Relaxed structures from a DFT study of S on C's site at the Si core of the basal 90° Shockley partial in SiC (P63mc)

They can include metastable forms and reference structures, such as a clean host or a free molecule. Learned potentials proposed many of the starting structures, and made any amorphous part.

The defect in the dipole's cell (C447SSi448, charge +3, net moment 1 μB), relaxed in r2SCAN:
896
Lattice="19.5304 -20.1947 -1.4829 17.7455 20.1947 1.5496 0 0 12.3107" pbc="T T T"
C 7.013 -2.979 -0.084
Si 5.337 -2.253 -0.104
C 19.105 -17.968 -0.034
Si 20.908 -17.344 -0.035
C 20.984 -15.451 -0.011
C 15.688 -15.421 -0.013
Si 17.467 -14.797 -0.008
Si 22.779 -14.83 -0.003
C 17.498 -12.907 0.014
C 22.814 -12.923 0.023
Si 15.737 -12.271 0.015
Si 21.041 -12.289 0.021
Si 26.388 -12.326 0.047
C 10.428 -10.413 0.024
C 15.735 -10.395 0.034
C 21.051 -10.392 0.041
Si 13.962 -9.775 0.034
Si 19.27 -9.761 0.041
Si 24.617 -9.759 0.05
C 8.648 -7.95 0.005
Si 10.419 -7.353 0.038
C 31.817 -5.322 0.031
Si 6.936 -4.851 -0.033
Si 28.179 -4.605 0.045
C 33.753 -2.814 -0.001
C 28.184 -2.611 0.015
Si 32.01 -2.152 0.006
C 26.398 -10.403 0.054
C 13.94 -7.899 0.052
C 19.248 -7.864 0.061
C 24.614 -7.833 0.064
C 29.98 -7.842 0.06
Si 15.693 -7.257 0.061
Si 21.015 -7.236 0.067
Si 26.395 -7.197 0.069
C 10.412 -5.507 0.062
C 15.642 -5.375 0.086
C 20.963 -5.341 0.088
C 26.383 -5.255 0.079
Si 12.137 -4.817 0.085
Si 17.386 -4.727 0.091
Si 22.724 -4.701 0.1
C 12.083 -2.934 0.133
C 17.273 -2.835 0.116
C 22.599 -2.802 0.139
Si 15.474 -2.218 0.125
Si 20.766 -2.186 0.126
Si 26.211 -2.074 0.137
C 20.57 -0.302 0.141
Si 18.756 0.327 0.131
Si 10.319 -2.407 0.156
C 15.252 -0.334 0.153
Si 13.423 0.278 0.199
Si 24.017 0.386 0.181
C 25.836 -0.218 0.274
C 9.896 -0.574 0.452
C 8.31 -0.559 1.101
C 29.541 -0.192 1.319
C 4.44 -2.876 1.447
Si 7.891 -2.391 1.442
Si 2.72 -2.213 1.45
C 2.933 -0.318 1.411
Si 4.764 0.292 1.364
Si 31.417 0.413 1.441
C 4.94 2.183 1.429
Si 6.781 2.764 1.438
Si 18.254 -17.328 1.507
C 23.658 -15.472 1.531
C 18.328 -15.44 1.527
Si 14.837 -14.768 1.53
Si 20.114 -14.811 1.532
Si 7.767 -7.347 1.538
C 7.78 -5.494 1.521
C 30.999 -2.754 1.534
Si 34.69 -2.185 1.53
Si 29.204 -2.072 1.536
C 34.882 -0.291 1.494
Si 36.696 0.337 1.502
C 31.579 2.284 1.503
Si 33.369 2.893 1.514
Si 28.169 3.036 1.522
C 6.821 4.674 1.494
C 28.178 4.87 1.542
Si 29.95 5.462 1.539
Si 10.434 10.416 1.548
C 15.802 12.309 1.53
C 21.101 12.284 1.533
Si 17.59 12.93 1.527
Si 22.873 12.889 1.535
Si 12.251 12.959 1.532
C 17.647 14.824 1.505
C 22.91 14.764 1.511
Si 14.114 15.478 1.506
Si 19.442 15.452 1.5
C 19.558 17.349 1.469
Si 17.821 17.996 1.47
C 14.856 -12.892 1.55
C 20.151 -12.913 1.555
C 25.488 -12.949 1.578
Si 13.092 -12.264 1.552
Si 18.384 -12.281 1.556
Si 23.712 -12.301 1.568
C 13.087 -10.403 1.568
C 18.387 -10.393 1.576
C 23.724 -10.391 1.584
Si 11.312 -9.801 1.566
Si 16.612 -9.763 1.577
Si 21.94 -9.758 1.584
Si 27.291 -9.761 1.595
C 11.301 -7.943 1.577
C 16.586 -7.874 1.597
C 21.927 -7.851 1.602
C 27.297 -7.823 1.601
Si 13.052 -7.295 1.593
Si 18.347 -7.244 1.603
Si 23.702 -7.217 1.608
Si 29.082 -7.191 1.593
C 13.017 -5.424 1.62
C 18.291 -5.355 1.626
C 23.665 -5.31 1.627
C 29.096 -5.244 1.577
Si 9.542 -4.916 1.602
Si 14.748 -4.751 1.629
Si 20.044 -4.716 1.633
Si 25.44 -4.655 1.634
Si 30.931 -4.67 1.566
C 10.51 2.084 1.648
C 21.25 2.232 1.644
C 26.436 2.388 1.628
Si 12.302 2.766 1.648
Si 17.695 2.84 1.64
Si 22.979 2.89 1.641
C 12.237 4.67 1.604
C 17.614 4.727 1.611
C 22.921 4.764 1.609
Si 8.627 5.28 1.562
Si 14.02 5.328 1.603
Si 19.375 5.369 1.607
Si 24.66 5.44 1.594
C 8.636 7.214 1.556
C 13.993 7.237 1.578
C 19.339 7.259 1.583
C 24.643 7.303 1.577
C 29.953 7.322 1.56
Si 12.206 7.854 1.57
Si 17.558 7.88 1.578
Si 22.867 7.9 1.579
Si 28.18 7.93 1.563
C 12.21 9.772 1.551
C 17.551 9.771 1.557
C 22.857 9.768 1.562
Si 15.779 10.404 1.551
Si 21.089 10.399 1.555
Si 26.396 10.385 1.565
C 9.558 -3.087 1.667
C 14.648 -2.859 1.662
C 19.925 -2.822 1.659
C 25.358 -2.745 1.668
Si 12.863 -2.26 1.682
Si 18.112 -2.201 1.657
Si 23.476 -2.158 1.672
C 17.916 -0.316 1.67
C 23.232 -0.277 1.717
Si 16.098 0.31 1.683
Si 21.408 0.346 1.681
C 15.936 2.202 1.65
C 12.575 -0.378 1.764
Si 26.555 0.566 1.819
Si 10.703 0.184 1.893
Si 7.495 0.205 2.747
C 5.621 -0.36 2.875
Si 28.901 0.581 2.866
C 19.106 -17.968 3.042
Si 20.909 -17.344 3.042
Si 6.936 -4.851 3.045
C 7.013 -2.979 2.993
Si 5.337 -2.253 2.974
C 32.228 -0.26 2.982
Si 2.082 0.322 2.958
Si 34.049 0.358 3.024
C 7.686 2.104 2.967
C 2.243 2.213 2.981
C 34.205 2.242 3.05
Si 4.061 2.825 2.976
Si 5.931 5.327 3.034
C 14.98 14.839 3.046
C 20.292 14.807 3.044
Si 22.074 15.423 3.041
Si 16.789 15.463 3.041
C 16.904 17.363 3.016
C 20.985 -15.451 3.067
C 15.69 -15.421 3.064
Si 17.468 -14.796 3.07
Si 22.779 -14.829 3.074
C 17.499 -12.906 3.091
C 22.814 -12.922 3.1
Si 15.738 -12.27 3.093
Si 21.042 -12.288 3.098
Si 26.389 -12.324 3.124
C 10.428 -10.413 3.102
C 15.735 -10.395 3.111
C 21.051 -10.391 3.118
C 26.399 -10.399 3.13
Si 13.962 -9.775 3.111
Si 19.27 -9.76 3.119
Si 24.618 -9.756 3.127
C 8.647 -7.95 3.083
C 13.939 -7.899 3.13
C 19.249 -7.863 3.138
C 24.615 -7.832 3.142
C 29.976 -7.831 3.129
Si 10.419 -7.353 3.116
Si 15.693 -7.257 3.139
Si 21.018 -7.234 3.144
Si 26.396 -7.191 3.144
C 10.411 -5.507 3.14
C 31.816 -5.318 3.105
Si 28.181 -4.602 3.116
C 33.742 -2.81 3.07
C 28.174 -2.621 3.08
Si 31.985 -2.151 3.056
C 28.999 2.401 3.051
Si 9.545 2.688 3.139
Si 30.777 2.962 3.053
C 9.528 4.624 3.119
C 14.935 4.709 3.148
C 20.275 4.739 3.149
C 25.549 4.833 3.133
C 30.809 4.821 3.075
Si 11.32 5.291 3.133
Si 16.706 5.354 3.144
Si 22.026 5.389 3.144
Si 27.3 5.48 3.092
C 11.311 7.217 3.111
C 16.671 7.252 3.12
C 21.996 7.269 3.121
C 27.295 7.331 3.1
Si 9.531 7.853 3.096
Si 14.885 7.869 3.114
Si 20.218 7.887 3.118
Si 25.519 7.921 3.112
C 9.537 9.782 3.085
C 14.884 9.771 3.093
C 20.208 9.768 3.098
C 25.511 9.775 3.105
Si 13.109 10.407 3.088
Si 18.44 10.403 3.092
Si 23.737 10.39 3.098
C 13.13 12.325 3.071
C 18.459 12.299 3.069
C 23.739 12.26 3.079
Si 14.927 12.938 3.066
Si 20.238 12.919 3.068
C 15.641 -5.375 3.163
C 20.967 -5.339 3.165
C 26.385 -5.26 3.158
Si 12.137 -4.817 3.163
Si 17.385 -4.728 3.169
Si 22.73 -4.697 3.172
C 12.083 -2.934 3.211
C 17.27 -2.836 3.193
C 22.621 -2.8 3.201
Si 10.319 -2.407 3.234
Si 15.473 -2.219 3.203
Si 20.781 -2.187 3.196
Si 26.243 -2.093 3.207
C 15.251 -0.334 3.23
C 20.579 -0.304 3.213
Si 18.761 0.326 3.205
C 13.244 2.17 3.199
C 18.605 2.216 3.182
C 23.873 2.266 3.186
Si 15.015 2.817 3.183
Si 20.35 2.857 3.178
Si 25.569 2.984 3.18
Si 13.422 0.278 3.276
Si 24.049 0.392 3.26
C 25.927 -0.217 3.366
C 9.896 -0.574 3.53
C 8.31 -0.559 4.179
C 29.624 -0.194 4.396
Si 4.764 0.292 4.442
C 4.44 -2.876 4.525
Si 7.891 -2.391 4.519
Si 2.72 -2.213 4.528
Si 29.227 -2.062 4.547
C 2.933 -0.318 4.489
Si 31.438 0.404 4.515
C 4.94 2.183 4.507
Si 6.781 2.764 4.515
C 19.561 17.349 4.546
Si 17.825 17.996 4.547
C 18.011 19.892 4.521
Si 18.256 -17.327 4.584
C 23.658 -15.472 4.608
C 18.33 -15.439 4.605
Si 14.839 -14.766 4.607
Si 20.115 -14.81 4.609
C 14.857 -12.89 4.628
C 20.151 -12.912 4.633
Si 13.093 -12.264 4.63
Si 18.384 -12.28 4.634
Si 23.712 -12.301 4.645
C 13.087 -10.403 4.646
Si 11.312 -9.801 4.644
Si 7.767 -7.347 4.615
C 7.78 -5.494 4.599
Si 30.935 -4.671 4.64
C 31.01 -2.759 4.607
Si 34.692 -2.184 4.597
C 34.883 -0.29 4.565
Si 36.696 0.337 4.576
C 31.588 2.281 4.58
Si 33.372 2.893 4.592
Si 28.162 3.047 4.616
C 6.821 4.674 4.572
C 28.178 4.879 4.62
Si 8.627 5.28 4.639
Si 29.95 5.465 4.62
C 8.636 7.215 4.633
C 29.954 7.325 4.638
Si 12.205 7.856 4.647
Si 28.18 7.93 4.641
C 12.208 9.774 4.628
C 17.552 9.771 4.634
C 22.857 9.768 4.639
Si 10.433 10.424 4.621
Si 15.78 10.403 4.628
Si 21.089 10.399 4.633
Si 26.396 10.385 4.643
C 15.803 12.308 4.607
C 21.101 12.284 4.611
Si 17.59 12.929 4.605
Si 22.873 12.889 4.612
Si 12.248 12.964 4.606
C 17.648 14.824 4.583
C 22.91 14.764 4.588
Si 14.11 15.481 4.581
Si 19.443 15.452 4.578
C 25.488 -12.948 4.654
C 18.388 -10.393 4.653
C 23.724 -10.391 4.661
Si 16.612 -9.762 4.654
Si 21.94 -9.758 4.661
Si 27.291 -9.76 4.672
C 11.301 -7.943 4.655
C 16.586 -7.874 4.674
C 21.927 -7.851 4.68
C 27.297 -7.822 4.68
Si 13.052 -7.295 4.671
Si 18.347 -7.244 4.68
Si 23.702 -7.217 4.683
Si 29.083 -7.191 4.665
C 13.017 -5.424 4.698
C 18.292 -5.355 4.703
C 23.666 -5.31 4.705
C 29.099 -5.244 4.656
Si 9.542 -4.916 4.68
Si 14.748 -4.751 4.707
Si 20.045 -4.716 4.707
Si 25.441 -4.653 4.704
C 9.558 -3.087 4.745
C 14.648 -2.859 4.739
C 19.926 -2.822 4.728
C 25.36 -2.744 4.743
Si 18.113 -2.201 4.73
Si 23.48 -2.159 4.738
C 17.917 -0.316 4.744
Si 21.413 0.346 4.75
C 10.51 2.084 4.726
C 15.936 2.202 4.727
C 21.251 2.231 4.72
C 26.433 2.395 4.72
Si 12.302 2.766 4.725
Si 17.695 2.84 4.716
Si 22.981 2.887 4.722
C 12.237 4.67 4.682
C 17.614 4.727 4.687
C 22.922 4.763 4.686
Si 14.019 5.328 4.681
Si 19.375 5.369 4.683
Si 24.661 5.439 4.673
C 13.992 7.238 4.656
C 19.339 7.259 4.66
C 24.644 7.302 4.654
Si 17.558 7.88 4.655
Si 22.867 7.9 4.656
Si 12.863 -2.26 4.759
C 12.575 -0.378 4.842
C 23.243 -0.279 4.784
Si 16.098 0.31 4.758
Si 10.703 0.184 4.97
Si 26.632 0.563 4.975
Si 7.495 0.205 5.825
Si 28.84 0.589 5.885
C 5.621 -0.36 5.953
Si 2.081 0.322 6.036
C 7.686 2.104 6.045
C 19.107 -17.968 6.121
Si 20.909 -17.344 6.12
C 20.985 -15.451 6.144
C 15.693 -15.419 6.142
Si 17.469 -14.795 6.147
Si 6.936 -4.851 6.123
C 7.013 -2.979 6.071
C 33.76 -2.816 6.143
C 28.19 -2.603 6.137
Si 5.336 -2.253 6.052
Si 32.024 -2.148 6.108
C 32.252 -0.26 6.059
Si 34.06 0.359 6.101
C 2.243 2.213 6.059
C 34.211 2.244 6.127
C 29.015 2.414 6.123
Si 4.06 2.825 6.053
Si 30.778 2.964 6.127
Si 5.931 5.327 6.111
C 13.13 12.325 6.146
C 18.459 12.299 6.147
Si 14.928 12.938 6.142
Si 20.237 12.919 6.145
C 14.98 14.839 6.121
C 20.292 14.807 6.122
Si 22.074 15.423 6.118
Si 16.789 15.463 6.117
C 16.905 17.363 6.09
Si 22.779 -14.829 6.151
C 17.5 -12.905 6.169
C 22.814 -12.923 6.177
Si 15.738 -12.27 6.17
Si 21.042 -12.288 6.176
Si 26.388 -12.326 6.2
C 10.428 -10.413 6.18
C 15.735 -10.395 6.189
C 21.051 -10.391 6.195
C 26.398 -10.403 6.206
Si 13.962 -9.774 6.189
Si 19.27 -9.761 6.196
Si 24.617 -9.758 6.204
C 8.647 -7.95 6.16
C 13.94 -7.899 6.207
C 19.248 -7.864 6.216
C 24.615 -7.832 6.22
C 29.981 -7.841 6.199
Si 10.419 -7.353 6.193
Si 15.693 -7.257 6.216
Si 21.016 -7.235 6.221
Si 26.396 -7.194 6.219
C 10.412 -5.507 6.217
C 15.642 -5.375 6.241
C 20.964 -5.34 6.242
C 26.385 -5.251 6.238
C 31.818 -5.323 6.181
Si 12.137 -4.817 6.24
Si 17.386 -4.727 6.246
Si 22.725 -4.7 6.245
Si 28.182 -4.599 6.183
Si 9.545 2.688 6.217
C 9.528 4.624 6.196
C 14.935 4.709 6.226
C 20.274 4.74 6.225
C 25.546 4.834 6.214
C 30.815 4.825 6.152
Si 11.32 5.291 6.211
Si 16.707 5.354 6.221
Si 22.024 5.39 6.22
Si 27.298 5.478 6.173
C 11.311 7.217 6.188
C 16.672 7.252 6.197
C 21.996 7.27 6.197
C 27.295 7.33 6.179
Si 9.531 7.854 6.172
Si 14.885 7.869 6.192
Si 20.218 7.887 6.195
Si 25.518 7.92 6.19
C 9.537 9.782 6.159
C 14.884 9.771 6.17
C 20.208 9.769 6.175
C 25.511 9.775 6.183
Si 13.109 10.407 6.163
Si 18.44 10.403 6.169
Si 23.737 10.39 6.176
C 23.739 12.26 6.156
C 12.083 -2.934 6.288
C 17.273 -2.835 6.269
C 22.604 -2.801 6.264
Si 10.319 -2.407 6.312
Si 15.474 -2.218 6.28
Si 20.77 -2.186 6.265
Si 26.212 -2.065 6.28
C 15.253 -0.334 6.307
C 20.575 -0.302 6.283
Si 18.759 0.327 6.278
Si 24.034 0.382 6.346
C 13.244 2.17 6.276
C 18.603 2.217 6.258
C 23.866 2.264 6.268
Si 15.016 2.817 6.26
Si 20.347 2.858 6.253
Si 25.564 2.983 6.255
Si 13.423 0.278 6.353
C 25.84 -0.22 6.453
C 9.896 -0.574 6.608
C 8.31 -0.559 7.256
Si 29.395 -1.971 7.417
C 29.649 -0.152 7.445
Si 4.763 0.292 7.52
C 4.439 -2.875 7.603
Si 7.891 -2.391 7.597
Si 2.719 -2.213 7.606
C 2.932 -0.318 7.567
C 34.885 -0.289 7.646
Si 31.452 0.419 7.583
C 4.939 2.183 7.584
Si 6.78 2.764 7.593
C 6.82 4.674 7.649
C 19.559 17.349 7.624
Si 17.822 17.996 7.624
C 18.009 19.892 7.598
Si 18.256 -17.327 7.663
C 23.657 -15.472 7.686
C 18.33 -15.439 7.683
Si 14.838 -14.769 7.684
Si 20.115 -14.811 7.687
C 14.856 -12.892 7.706
C 20.151 -12.913 7.71
C 25.488 -12.949 7.732
Si 13.093 -12.264 7.707
Si 18.384 -12.28 7.711
Si 23.711 -12.303 7.722
C 13.087 -10.403 7.724
C 18.388 -10.393 7.731
C 23.723 -10.394 7.737
Si 11.313 -9.801 7.722
Si 16.612 -9.762 7.732
Si 21.938 -9.761 7.738
Si 27.29 -9.771 7.747
C 11.301 -7.943 7.732
Si 7.767 -7.347 7.693
Si 13.052 -7.295 7.748
Si 29.09 -7.231 7.732
C 7.78 -5.494 7.676
C 29.104 -5.27 7.72
Si 30.946 -4.683 7.715
C 31.047 -2.766 7.67
Si 34.691 -2.183 7.68
Si 36.697 0.337 7.656
C 31.597 2.289 7.656
Si 33.377 2.896 7.669
Si 28.169 3.032 7.686
C 28.179 4.87 7.7
Si 8.627 5.28 7.716
Si 24.657 5.442 7.749
Si 29.95 5.461 7.697
C 8.636 7.215 7.71
C 13.993 7.237 7.734
C 19.339 7.259 7.737
C 24.642 7.305 7.732
C 29.954 7.323 7.716
Si 12.206 7.854 7.725
Si 17.558 7.88 7.733
Si 22.866 7.901 7.733
Si 28.18 7.93 7.719
C 12.21 9.772 7.705
C 17.551 9.771 7.712
C 22.856 9.769 7.717
Si 10.435 10.416 7.695
Si 15.779 10.404 7.706
Si 21.089 10.399 7.711
Si 26.396 10.385 7.721
C 15.802 12.309 7.685
C 21.1 12.284 7.689
Si 17.59 12.93 7.682
Si 22.873 12.889 7.69
Si 12.252 12.959 7.681
C 17.648 14.824 7.66
C 22.909 14.764 7.666
Si 14.116 15.477 7.656
Si 19.442 15.452 7.655
C 16.586 -7.874 7.752
C 21.924 -7.853 7.757
C 27.295 -7.833 7.755
Si 18.347 -7.243 7.758
Si 23.696 -7.223 7.76
C 13.018 -5.423 7.775
C 18.291 -5.355 7.78
C 23.658 -5.315 7.783
Si 9.542 -4.916 7.758
Si 14.748 -4.751 7.785
Si 20.044 -4.716 7.785
Si 25.426 -4.668 7.778
C 9.558 -3.087 7.822
C 14.65 -2.859 7.817
C 19.927 -2.82 7.806
C 25.307 -2.752 7.806
Si 12.864 -2.26 7.837
Si 18.113 -2.2 7.808
Si 23.417 -2.151 7.804
C 17.918 -0.315 7.821
Si 16.099 0.31 7.836
Si 21.392 0.348 7.828
C 10.51 2.084 7.804
C 15.936 2.202 7.804
C 21.241 2.234 7.797
C 26.434 2.384 7.793
Si 12.302 2.766 7.803
Si 17.694 2.84 7.793
Si 22.97 2.893 7.793
C 12.237 4.67 7.759
C 17.614 4.727 7.765
C 22.917 4.768 7.762
Si 14.02 5.328 7.758
Si 19.374 5.369 7.76
C 12.576 -0.378 7.919
C 23.198 -0.273 7.863
Si 10.703 0.184 8.048
Si 26.608 0.548 8.03
Si 7.495 0.205 8.902
C 5.621 -0.36 9.03
Si 28.839 0.546 8.978
C 7.012 -2.979 9.149
Si 5.336 -2.253 9.129
C 32.243 -0.254 9.139
Si 2.08 0.322 9.115
C 7.686 2.104 9.123
C 2.242 2.213 9.137
Si 4.06 2.824 9.132
C 19.105 -17.968 9.2
Si 20.908 -17.344 9.198
C 20.984 -15.451 9.223
C 15.691 -15.42 9.22
Si 17.469 -14.796 9.225
Si 22.779 -14.83 9.229
C 17.499 -12.906 9.246
Si 15.738 -12.271 9.248
C 8.648 -7.95 9.238
Si 6.936 -4.851 9.2
C 33.746 -2.811 9.226
S 28.141 -2.566 9.221
Si 32.004 -2.136 9.211
Si 34.056 0.359 9.18
C 34.211 2.244 9.206
C 29.015 2.384 9.2
Si 30.777 2.954 9.203
C 30.812 4.818 9.229
Si 5.931 5.326 9.189
Si 27.297 5.478 9.246
Si 9.532 7.851 9.249
C 9.538 9.78 9.237
C 14.884 9.771 9.248
Si 13.109 10.406 9.242
Si 18.439 10.404 9.247
C 13.129 12.325 9.225
C 18.459 12.3 9.225
C 23.739 12.26 9.234
Si 14.928 12.938 9.221
Si 20.237 12.919 9.223
C 14.98 14.84 9.201
C 20.291 14.808 9.2
Si 22.074 15.423 9.196
Si 16.79 15.463 9.195
C 16.904 17.363 9.17
C 22.814 -12.923 9.256
Si 21.042 -12.289 9.254
Si 26.388 -12.328 9.279
C 10.428 -10.413 9.257
C 15.735 -10.395 9.267
C 21.05 -10.392 9.273
C 26.397 -10.404 9.285
Si 13.962 -9.775 9.267
Si 19.269 -9.761 9.274
Si 24.612 -9.767 9.282
C 13.94 -7.899 9.285
C 19.247 -7.864 9.294
C 24.603 -7.845 9.298
C 29.978 -7.842 9.285
Si 10.419 -7.353 9.271
Si 15.693 -7.257 9.294
Si 21.015 -7.236 9.299
Si 26.379 -7.236 9.299
C 10.412 -5.507 9.295
C 15.642 -5.374 9.319
C 20.962 -5.34 9.321
C 26.363 -5.29 9.314
C 31.818 -5.318 9.26
Si 28.178 -4.875 9.275
Si 12.137 -4.817 9.318
Si 17.386 -4.727 9.324
Si 22.722 -4.701 9.327
C 17.274 -2.834 9.347
C 18.6 2.217 9.337
C 23.852 2.279 9.34
Si 9.545 2.688 9.295
Si 15.016 2.817 9.338
Si 20.344 2.859 9.332
Si 25.558 2.984 9.323
C 9.528 4.623 9.274
C 14.935 4.709 9.303
C 20.273 4.741 9.305
C 25.543 4.835 9.288
Si 11.321 5.29 9.288
Si 16.707 5.353 9.299
Si 22.023 5.391 9.298
C 11.312 7.216 9.266
C 16.672 7.252 9.275
C 21.995 7.271 9.276
C 27.294 7.33 9.256
Si 14.886 7.868 9.269
Si 20.217 7.887 9.273
Si 25.518 7.921 9.267
C 20.208 9.769 9.253
C 25.511 9.776 9.261
Si 23.737 10.39 9.253
C 12.083 -2.933 9.366
C 22.602 -2.799 9.356
Si 10.319 -2.407 9.39
Si 15.475 -2.218 9.357
Si 20.764 -2.184 9.351
Si 25.864 -1.995 9.381
C 15.254 -0.333 9.385
C 20.566 -0.3 9.367
Si 13.423 0.278 9.431
Si 18.754 0.327 9.36
Si 23.981 0.408 9.416
C 13.245 2.17 9.354
C 25.777 -0.181 9.521
C 9.896 -0.574 9.685
C 8.31 -0.559 10.334
C 2.933 -0.318 10.644
C 29.655 -0.177 10.567
Si 4.764 0.292 10.597
Si 18.254 -17.327 10.741
C 4.439 -2.875 10.68
Si 7.891 -2.391 10.675
Si 2.72 -2.213 10.683
C 34.876 -0.289 10.729
Si 36.693 0.338 10.737
Si 31.446 0.411 10.67
C 4.939 2.183 10.662
C 31.594 2.284 10.736
Si 6.78 2.764 10.671
Si 33.374 2.894 10.747
C 6.82 4.674 10.727
C 17.647 14.824 10.739
C 22.909 14.764 10.744
Si 14.116 15.481 10.736
Si 19.442 15.452 10.733
C 19.558 17.35 10.702
Si 17.821 17.997 10.703
C 18.007 19.893 10.679
C 23.657 -15.473 10.764
C 18.329 -15.44 10.761
Si 14.837 -14.768 10.761
Si 20.114 -14.811 10.765
C 14.856 -12.892 10.783
C 20.151 -12.913 10.788
C 25.488 -12.949 10.811
Si 13.092 -12.264 10.784
Si 18.384 -12.281 10.789
Si 23.711 -12.303 10.801
C 13.087 -10.404 10.801
C 18.387 -10.393 10.809
C 23.723 -10.394 10.818
Si 11.313 -9.801 10.799
Si 16.612 -9.763 10.81
Si 21.938 -9.761 10.817
Si 27.29 -9.772 10.83
C 11.301 -7.943 10.81
C 16.586 -7.875 10.83
C 21.923 -7.854 10.835
C 27.295 -7.834 10.836
Si 7.767 -7.347 10.771
Si 13.052 -7.295 10.826
Si 18.347 -7.244 10.836
Si 23.695 -7.224 10.842
Si 29.09 -7.233 10.835
C 7.78 -5.494 10.754
C 29.105 -5.274 10.825
Si 9.542 -4.916 10.835
Si 30.947 -4.686 10.801
C 31.043 -2.771 10.778
Si 34.686 -2.183 10.761
Si 28.164 3.036 10.752
C 12.237 4.67 10.837
C 17.613 4.727 10.844
C 22.918 4.768 10.843
C 28.179 4.872 10.772
Si 8.627 5.279 10.794
Si 14.02 5.328 10.836
Si 19.374 5.369 10.839
Si 24.658 5.441 10.826
Si 29.95 5.462 10.771
C 8.636 7.214 10.788
C 13.993 7.237 10.811
C 19.339 7.259 10.816
C 24.643 7.304 10.81
C 29.954 7.323 10.792
Si 12.207 7.853 10.803
Si 17.558 7.88 10.811
Si 22.866 7.901 10.811
Si 28.18 7.93 10.796
C 12.21 9.771 10.784
C 17.551 9.771 10.79
C 22.856 9.768 10.795
Si 10.435 10.413 10.777
Si 15.779 10.404 10.784
Si 21.089 10.399 10.788
Si 26.397 10.385 10.798
C 15.802 12.309 10.763
C 21.1 12.284 10.766
Si 17.59 12.93 10.76
Si 22.873 12.889 10.768
Si 12.251 12.958 10.761
C 13.018 -5.423 10.853
C 18.291 -5.355 10.859
C 23.656 -5.316 10.86
Si 14.748 -4.751 10.862
Si 20.043 -4.716 10.865
Si 25.424 -4.672 10.873
C 9.558 -3.087 10.9
C 14.65 -2.859 10.894
C 19.926 -2.82 10.89
C 25.297 -2.758 10.93
Si 12.864 -2.26 10.915
Si 18.112 -2.2 10.889
Si 23.411 -2.152 10.919
Si 29.373 -1.982 10.949
C 17.916 -0.315 10.903
C 23.196 -0.273 10.948
Si 16.098 0.31 10.916
Si 21.388 0.349 10.915
C 10.51 2.084 10.881
C 15.936 2.202 10.883
C 21.241 2.234 10.878
C 26.427 2.397 10.86
Si 12.303 2.766 10.88
Si 17.694 2.84 10.873
Si 22.97 2.895 10.875
C 12.576 -0.378 10.997
Si 10.703 0.184 11.125
Si 26.604 0.563 11.089
Si 7.495 0.205 11.98
Si 28.819 0.584 12.032
C 5.621 -0.36 12.108
C 32.226 -0.262 12.231
Si 2.081 0.322 12.192
C 7.686 2.104 12.2
C 2.243 2.213 12.215
Si 4.06 2.824 12.209
C 16.901 17.364 12.248
Si 34.05 0.36 12.267
C 34.206 2.243 12.286
C 29.007 2.406 12.274
Si 30.774 2.96 12.277
C 30.812 4.821 12.306
Si 5.931 5.326 12.267
Si 27.3 5.476 12.323
C 11.312 7.216 12.344
C 27.295 7.329 12.333
Si 9.532 7.851 12.328
Si 14.885 7.868 12.347
Si 25.519 7.92 12.345
C 9.538 9.78 12.317
C 14.884 9.771 12.326
C 20.208 9.769 12.331
C 25.511 9.775 12.338
Si 13.109 10.406 12.32
Si 18.439 10.404 12.325
Si 23.737 10.39 12.331
C 13.129 12.326 12.303
C 18.459 12.3 12.303
C 23.74 12.26 12.312
Si 14.927 12.939 12.299
Si 20.237 12.919 12.301
C 14.979 14.84 12.279
C 20.291 14.808 12.277
Si 22.074 15.423 12.274
Si 16.789 15.464 12.274
C 13.244 2.17 12.432
C 18.602 2.217 12.416
C 23.864 2.267 12.417
Si 9.545 2.688 12.372
Si 15.015 2.817 12.417
Si 20.347 2.859 12.412
Si 25.561 2.986 12.393
C 9.528 4.623 12.352
C 14.935 4.709 12.382
C 20.274 4.74 12.383
C 25.546 4.835 12.367
Si 11.321 5.29 12.366
Si 16.707 5.354 12.377
Si 22.024 5.391 12.378
C 16.672 7.252 12.353
C 21.995 7.271 12.354
Si 20.217 7.887 12.351
C 18.008 19.892 13.755
